Simulation summary

| Crystal | Space group | Case | Theory | Remark | Result |
|---|---|---|---|---|---|
| amorphous 1:4:1 indium-gallium-zinc oxide | - | O atom (bonded to 3 Ga; 3.36 Å from the defect) at interstitial H (charge +1; as a hydroxyl; nearest metals Zn at 2.5 Å, Ga at 2.5 Å, Ga at 2.6 Å, Zn at 2.6 Å and Ga at 2.7 Å) | r²SCAN | not checked against measurements; a learned potential made the glass; without the cell's charged background, about 0.2 eV higher per unit of positive charge; with the core hole its sign may differ | O 1s XPS binding energy shift (initial-state approximation) referenced to the mean of all O sites in the defect-free film 0.52 eV; change in the atom's initial-state O 1s binding energy on introducing the defect 0.22 eV |
| bare Si(001)-2×1 | - | gain peak (mostly the Si-H stretch of SiH3 bonded to Si; the highest in wavenumber of 3 such) in the infrared difference spectrum (after less before, reacting groups only, field normal to the surface, 20 cm-1 line width) of the step Si2H6(g) → Si2H5* + H* (at neighbouring atoms of two dimers in one row (bare Si and bare Ge)), supercell cross-section 2.4 nm² | r2SCAN+rVV10 | the product may have lower forms | vibrational frequency in the harmonic approximation 2221 cm-1 |
| amorphous In-Ga oxide (In:Ga = 1:2) | - | O atom (neighbours Ga at 1.87 Å (which has 4 O), Ga at 1.89 Å (4 O), Ga at 1.93 Å (4 O); 1.67 Å from the defect) at an O vacancy (charge +2; the missing O was bonded to 1 In and 2 Ga; nearest metals Ga at 2.0 Å, Ga at 2.1 Å, In at 2.2 Å, Ga at 3.3 Å and Ga at 3.5 Å) | r²SCAN | not checked against measurements; a learned potential made the glass; without the cell's charged background, about 0.2 eV higher per unit of positive charge; with the core hole its sign may differ | O 1s XPS binding energy shift (initial-state approximation) referenced to the mean of all O sites in the defect-free film 1.06 eV; change in the atom's initial-state O 1s binding energy on introducing the defect 1.33 eV |
| alpha-Al2O3(1-102) bearing 4.1 terminal OH/nm² and 4.1 bridging OH/nm² | - | etch step HCl(g) → Cl (on 1 Al) + H (on 1 OH) (HCl splitting its H-Cl bond, starting over Al and O), supercell cross-section 1.22 nm² | r2SCAN+rVV10 | charges from the smooth valence density | summed Bader partial charge of the atoms supplied by the gas (after reaction, before product desorption) -0.12 e |
| a-InGaO (In:Ga = 1:1) | - | In atom (neighbours O at 2.10, 2.13, 2.14, 2.15 and 2.25 Å; nearest metal In at 3.17 Å; 7.23 Å from the defect) at an O vacancy holding one H (charge 0; as H on metal; the missing O was bonded to 2 In and 1 Ga; nearest metals Ga at 2.0 Å, In at 2.0 Å, In at 2.1 Å, In at 3.7 Å and Ga at 3.7 Å) | HSE06 on r2SCAN geometries | a learned potential made the glass; it may ionize in a larger cell; this form is never the stable one in HSE06 | atomic s spin population ρ_s in the PAW sphere 0.003 electrons; p-orbital spin population in the atom's PAW sphere 0.000 electrons; d-orbital spin population in the atom's PAW sphere 0.000 electrons |
| Mo(N(CH3)2)4/Mo(321) with 5.4 nm⁻² of preadsorbed Si | - | cell cross-section 1.67 nm^2 | rev-vdW-DF2 | - | net charge of the adsorbed species by Bader analysis 0.37 e; Δφ on adsorption -1.53 eV; ω_max of the adsorbate (harmonic) 3028 cm-1 |
| surface reaction HCOOH(ads) + O(ads) → HCOO(ads) + OH(ads) on Ru(10-15) bearing 8.9 preadsorbed O per nm² | - | cell cross-section 1.35 nm^2 | rev-vdW-DF2 | this method missed its lab check on clean surfaces' barriers; the layer rearranges into a higher form than its reference, and a lower one may exist; the search may have missed a lower arrangement of the layer; a lower minimum lies just before the saddle; the top lies below the separated reactants or products | transition-state energy relative to the separately adsorbed reactants -0.05 eV |
| monoclinic HfO2 | P21/c | Lu on Hf's site next to Nb on Hf's site, charge +1, spin 1/2, about C1 symmetry, nucleus: Lu with 7 O at 2.15 to 2.33 Å, part of the defect, 2.33 Å from the atom with the most spin | PBEsol on HSE06 geometries | - | N↑ − N↓ in the atom's Voronoi cell 0.005 electrons |
| reactant complex of the gas-phase ligand exchange W((CH3)3CN)2(N(CH3)2)2 + BH3 → WH((CH3)3CN)2(N(CH3)2) + BH2N(CH3)2 | - | singlet state | ωB97M-V//ωB97X-D3(BJ) | not checked against measurements | H − H(separated reactants) at 298 K -164.8 kJ/mol |
| a-InZnO (In:Zn = 2:1) | - | O atom (bonded to 3 In and 1 Zn; 2.81 Å from the defect) at an O vacancy (charge +2; the missing O was bonded to 2 In and 2 Zn; nearest metals Zn at 2.0 Å, In at 2.2 Å, Zn at 2.3 Å, In at 2.4 Å and In at 3.6 Å) | r²SCAN | such values missed their lab check; a learned potential made the glass; includes a lasting rearrangement of the glass | ¹⁷O C_Q 3.29 MHz; asymmetry parameter of the nuclear quadrupole interaction 0.29 |
| vacuum-separated Hf0.5Zr0.5O2 (-111) slab containing 6 cation layers and constructed from the monoclinic structure (space group P21/c) | - | alternating Hf and Zr planes, bare slab, 1 Ca replacing Hf plus 1 O vacancy per 44 Å² in-plane cell, dopants in the topmost cation layer | one-shot HSE06 on r2SCAN+rVV10 orbitals and geometries | not checked against measurements; the k-mesh can miss a band edge | ionization energy of the surface near the dopants 6.74 eV; VBM depth below the far-side vacuum level 7.58 eV; χ (dopant-side surface) 1.59 eV; χ (surface far from the dopants) 2.44 eV; theoretical electronic band gap (counting any surface states) 5.14 eV |
| atomic Si adsorbed on Si-terminated tetragonal WSi2(112) precovered with 12.9 O per nm² | - | 1.24 nm² cell | RPBE//rev-vdW-DF2 | the same calculation in rev-vdW-DF2 missed its lab check on clean surfaces; the surface itself rearranges; the layer rearranges into a higher form than its reference, and a lower one may exist; may include a further rebuilding of the surface | formation energy ΔE_f with respect to gaseous SiH4 and H2 1.23 eV; change in adsorption energy relative to the clean surface (positive = weaker binding) 1.18 eV |
| Al2O3-on-GaN heterostructure with (0001) substrate orientation | - | N atom (bonded to 3 Ga at 1.84 Å; 2.3 Å from the defect's centre; 6.4 Å into the GaN from the interface at the N face (000-1) of GaN) at a Ga vacancy (charge -3; 4.2 Å into the GaN from the interface at the N face (000-1) of GaN) in a stack | PBEsol ΔSCF on HSE06 geometries | atoms' shifts narrowly missed their lab check; one small model of the interface; the glass has partly ordered | N 1s core-level shift relative to the same atom in the defect-free structure -2.30 eV; ΔE_B^initial(N 1s) vs. the same atom without the defect -2.34 eV; final-state contribution to the N 1s core-level shift relative to the same atom without the defect 0.04 eV |
| wurtzite GaN | P63mc | Mn on Ga's site next to O on N's site, charge +1, spin 2, about Cs symmetry, nucleus: N with 1 Mn at 1.93 Å and 3 Ga at 1.97 to 1.98 Å, 1.93 Å from the atom with the most spin | HSE06 | - | p-orbital spin population in the atom's PAW sphere -0.079 electrons |
| SiO2 on (001) silicon (model 2) | - | Si dangling bond (backed by three Si, a model of the Pb1 centre) near the interface, 1.1 Å into the Si from interface 2, total charge 0, reaction: Si• + H2O → Si-OH + H | HISS + transition-state theory with a kT/h prefactor | one path at one site in one model; the released atom ends up bonded, not free; not checked against measurements | order of magnitude, log10(k/s⁻¹), of the forward rate with zero-point vibrational energy correction at 125 °C 1.9; order of magnitude, log10(k/s⁻¹), of the forward rate with zero-point vibrational energy correction at 400 °C 6.6; log10 k_−1 (k_−1 in s⁻¹, reverse step, ZPE-corrected) at 125 °C 2.5; log10 k_−1 (k_−1 in s⁻¹, reverse step, ZPE-corrected) at 400 °C 7.0 |
| clean Ge(111)-2×2 with adatoms | - | neutral In atom on Ge's site, 1.66 nm² cell | HSE06-D3(BJ)//r2SCAN+rVV10 | r2SCAN+rVV10 missed its lab check; may include the trapping of the dopant's carrier | energy of segregation from the sixth atomic layer into an adatom's place, negative when favourable -0.91 eV; energy change on moving the atom from the sixth atomic layer to a top-layer site that bears an adatom, negative if favourable -0.64 eV; energy change on moving the atom from the sixth atomic layer to a threefold top-layer site, negative if favourable -0.08 eV; E(layer 2) − E(layer 6) -0.36 eV; 6th-to-3rd-layer segregation energy, negative when segregation is favoured -0.16 eV |
| HfO2-covered Si(001) | - | O vacancy (charge +2; 5.3 Å into the amorphous HfO2 from the interface; nearest its centre are O at 0.4 Å, Hf at 2.1 Å and Hf at 2.1 Å) in a stack | PBEsol on HSE06 geometries | atoms' shifts narrowly missed their lab check; one small model of the interface; includes a wider rearrangement of the stack; atoms move off their sites; the defect has rebonded away from its first site | defect-induced O 1s XPS binding energy shift in the initial-state approximation for the one atom of the highest-valued of 3 types located 2.6 Å from the center of the defect 0.68 eV; defect-induced initial-state ΔE_B(O 1s) for one atom at a distance of 2.7 Å from the defect center 0.73 eV; defect-induced initial-state ΔE_B(O 1s) for one atom at a distance of 2.8 Å from the defect center 0.54 eV; defect-induced initial-state O 1s binding-energy shift averaged over 2 atoms 3.1 Å from the defect center (lower-valued of 2 site types at that distance) 0.43 eV; initial-state contribution to the defect-induced O 1s binding-energy shift ΔE_B of an individual atom 3.1 Å from the defect center (algebraically higher of 2 distinct shifts at that distance) 0.61 eV; defect-induced initial-state ΔE_B(O 1s) for one atom at a distance of 3.2 Å from the defect center 0.32 eV |
| cubic boron nitride | - | zinc-on-boron substitution, charge 0, spin 1/2, about C3v symmetry, nucleus: N with 4 B at 1.55 to 1.57 Å, 5.36 Å from the atom with the most spin, mean of 3 alike | r2SCAN on HSE06 geometries | in a test radical the isotropic part was over 25% off the all-electron value | ¹⁴N Fermi contact hyperfine constant 1.71 MHz; dipolar hyperfine coupling T of ¹⁴N (A∥ = A_iso + 2T) 0.96 MHz |
| InGaZnO4 (indium gallium zinc oxide) | P2/m, #10 | nitrogen-on-oxygen substitution complexed with a lithium-on-zinc substitution, cation-ordered structure, O site coordinated by 2 Ga + 2 Zn, average distance 2.03 Å, total magnetic moment 2 μB for q = +2 and 1 μB for q = +1, metastable configuration for q = +2 | HSE06 | one charge is never the lowest (negative U); such barriers missed their lab check, and real ones can be far lower | classical barrier for electron capture at charge state +2 (configuration-coordinate diagram) 0.06 eV; activation barrier for capture of an electron at charge +2, Marcus model 0.10 eV; classical hole trapping barrier from configuration-coordinate potential energy curves, defect charge +1 before capture 0.05 eV; Marcus-theory energy barrier to hole capture, initial charge +1 0.06 eV |
| vacuum-separated HfO2 (111) slab containing 6 cation layers and constructed from the monoclinic structure (space group P21/c) | - | adsorbate-free, 2 La substituted for Hf and 1 O removed per 49 Å² cell, La one cation layer below the outermost | r2SCAN on r2SCAN+rVV10 geometries | the same calculation in r2SCAN+rVV10 missed its lab check | segregation energy, E(La at site) − E(La at slab centre) -0.734 eV per La |
| the aqueous cleavage of the Sn-O bond of Sn(OH)3-OSn(OH)3 (a cluster model of SnO2) by HF | - | 2 further explicit waters, etchant at 1 mol/L, an alternative to the lowest path found, a path on which the metal first binds the new group | ωB97M-V/C-PCM//B3LYP-D4 | this method missed its lab check; the metal has fewer neighbors than in many solids, so may react far more easily than its film; the metal may hold too few waters; ωB97M-V's barriers on metals are below measured ones; forms with a further bridge, which can be much lower, were left out | overall free-energy barrier ΔG‡ (25 °C, largest climb from the reactants or any earlier minimum) 47.5 kJ/mol |
| amorphous In-Ga-Zn oxide (In:Ga:Zn = 3:2:1) | - | Ga atom (bonded to 4 O; 3.74 Å from the defect) at an O vacancy (charge +2; the missing O was bonded to 2 In and 1 Ga; nearest metals Ga at 2.1 Å, In at 2.4 Å, In at 2.4 Å, In at 3.5 Å and Ga at 3.7 Å) | r²SCAN | not checked against measurements; a learned potential made the glass; without the cell's charged background, about 0.2 eV higher per unit of positive charge; with the core hole its sign may differ | Ga 1s XPS binding energy shift (initial-state approximation) referenced to the mean of all Ga sites in the defect-free film -0.26 eV; change in the atom's initial-state Ga 1s binding energy on introducing the defect 0.20 eV |
| gaseous TeHMe | - | name: hydrido(methyl)tellurium | binary-encounter-Bethe (BEB) theory on G0W0 levels//ωB97X-D3(BJ) | not checked against measurements | total cross section for ionization by electron impact at 70 eV 9.34 Å²; total cross section for ionization by electron impact at 100 eV 8.59 Å²; total cross section for ionization by electron impact at 200 eV 6.30 Å²; total cross section for ionization by electron impact at 500 eV 3.48 Å²; total cross section for ionization by electron impact at 1000 eV 2.06 Å² |
| surface reaction SiCl4_ad → SiCl3_ad + Cl_ad on Si-terminated Mo3Si(110) in the presence of 14.8 coadsorbed F per nm² | - | cell cross-section 1.35 nm^2 | RPBE//rev-vdW-DF2 | the layer has a lower arrangement that the search missed; the barrier may be too high, as the path starts above the reactants' lowest state; the surface itself rearranges; the layer rearranges into a higher form than its reference, and a lower one may exist; may include a further rebuilding of the surface; no saddle was found on the path | barrier along the proposed path, relative to the gas-phase reactant 3.72 eV |
| clean strained-Si (001) surface (2×1, +3.0% in-plane strain) | - | neutral Ga atom on Si's site, periodic surface cell, 2.51 nm² | HSE06-D3(BJ)//r2SCAN+rVV10 | r2SCAN+rVV10 missed its lab check; a bare dimer is flat rather than buckled in some state; a structure isn't fully relaxed; includes a rearrangement of the surface; its electronic state is in doubt; on this stretched face a flat dimer may be lower; the reference has a trapped carrier, so it depends on that one's depth | E_seg, 9th → 3rd layer, under a dimer row (negative if favorable) -0.64 eV; ΔE(9→4) under a dimer row, negative when favorable -1.00 eV |
| α-quartz SiO2(10-10) surface with 7.6 vicinal Si-OH groups per nm² | - | etch step (*O)3SiF + H2O(g) → (*O)2SiF(OH) + *OH (H2O breaking the Si-O back bond), supercell cross-section 1.31 nm² | r2SCAN+rVV10 | charges from the smooth valence density | atoms-in-molecules charge on the reacting silicon atom in the transition structure 3.26 e; atoms-in-molecules charge on the reacting hydrogen atom in the transition structure 0.65 e |
| clean GaSb(110) | - | reaction NH3(g) → NH2* + H* (dissociative adsorption; NH2 goes to the Ga atom and H to the Sb atom) at two bonded surface atoms (bare Ga and bare Sb), 1.58 nm² cell | transition-state theory on rev-vdW-DF2//r2SCAN+rVV10 | r2SCAN+rVV10 missed its lab check on barriers | log10(rate/s⁻¹) per free site from the gas at 1 Torr, 400 °C -3.6; log10(rate/s⁻¹) per free site from the gas at 1 Torr, 550 °C -2.3; log10(rate/s⁻¹) per free site from the gas at 1 Torr, 700 °C -1.4; log10 of the rate constant in s⁻¹ from the adsorbed state at 400 °C 0.0; log10 of the rate constant in s⁻¹ from the adsorbed state at 550 °C 2.5; log10 of the rate constant in s⁻¹ from the adsorbed state at 700 °C 4.2 |
| HfZrO4 (hafnium zirconate) | Pc, #7 | hydrogen interstitial complexed with an yttrium-on-zirconium substitution, polar orthorhombic phase, Hf and Zr in alternate (001) planes, charge +1, spin 1/2, about C1 symmetry, nucleus: O with 2 Hf at 2.08 to 2.13 Å, 1 Zr at 2.21 Å and 1 Y at 3.02 Å, 2.72 Å from the atom with the most spin | DD-PBE0 on HSE06 geometries | a lower, rearranged state exists | ¹⁷O Fermi contact term -7.21 MHz; electron–nuclear dipolar coupling constant T for ¹⁷O (A∥ = A_iso + 2T) -8.38 MHz; ¹⁷O nuclear quadrupole coupling e²Qq/h 0.77 MHz; N↑ − N↓ in the atom's Voronoi cell 0.048 electrons |
| a-InZnO (In:Zn = 1:3) | - | O atom (bonded to 4 Zn at 1.91 to 2.03 Å), pristine structure from quench run 5 | r²SCAN | such values missed their lab check; a learned potential made the glass | ¹⁷O C_Q 1.12 MHz; asymmetry parameter of the nuclear quadrupole interaction 0.32 |
| H elimination from adsorbed cyclo[CH2CH2CH2CH2CH] to adsorbed cyclo[CH2CH2CH2CHCH] plus adsorbed H on the Si-terminated Mo5Si3(110) surface | - | - | rev-vdW-DF2 | - | length of the breaking C-H bond in the transition state 1.57 angstrom; ν‡ (magnitude of the imaginary frequency, fixed slab) 845 cm-1; net Bader charge of the adsorbate at the transition state -0.88 e; ZPE(TS) − ZPE(reactant state) -0.17 eV |
| SiC (carborundum) | P6_3mc, #186 | fluorine interstitial at the 30-degree Si-core basal-plane Shockley partial, 4H polytype, Burgers vector 1/3⟨1-100⟩, line along ⟨11-20⟩, glide plane (0001), core structure: glide set, with its core atoms paired along the line, one defect per 12.3 Å of line | r²SCAN | - | nearest-neighbor distance of F at the dislocation core, charge state +1 1.66 angstrom; Löwdin atomic charge of F at the dislocation core (defect charge state +1) -0.41 e; separation between the most favourable binding site and the centre of the dislocation core in charge state +1 0.3 angstrom; percentage excess in Voronoi volume, in the pristine core, at its preferred site in charge state +1 5.3 % |
| HCN* dissociation to CN* + H* at the (100) surface of iridium | - | - | optB88-vdW//rev-vdW-DF2 | not checked against measurements | energy change of the surface reaction, each species adsorbed on its own 0.03 eV |